First-principles data

compound; space group; system; method; remark; ¹³⁹La isotropic hyperfine coupling constant [MHz]; anisotropic ¹³⁹La hyperfine coupling constant b (A∥ = a + 2b) [MHz]
A-La2O3; -; yttrium–strontium complex (Y_La–Sr_La), charge 0, spin 1/2, about C1 symmetry, nucleus: La with 7 O at 2.36 to 2.73 Å, 2.66 Å from the atom with the most spin; HSE06; "a lower, rearranged state exists; the isotropic part lacks core polarization"; -15.2; -1.04
monoclinic ZrO2; P21/c; F on O's site next to La on Zr's site, charge +1, spin 1/2, on the O site with 3 Zr at a mean 2.09 Å, about C1 symmetry, nucleus: La with 6 O at 2.29 to 2.44 Å and 1 F at 2.32 Å, part of the defect, 2.36 Å from the atom with the most spin; HSE06; "a lower, rearranged state exists; the isotropic part lacks core polarization"; 117; 38.8
monoclinic HfO2; No. 14; scandium–lanthanum complex (Sc_Hf–La_Hf), charge -1, spin 1/2, about C1 symmetry, nucleus: La with 7 O at 2.23 to 2.47 Å, part of the defect, 2.35 Å from the atom with the most spin; r²SCAN on HSE06 geometries; "this charge is never the stable one; the isotropic part lacks core polarization"; 163; 40.9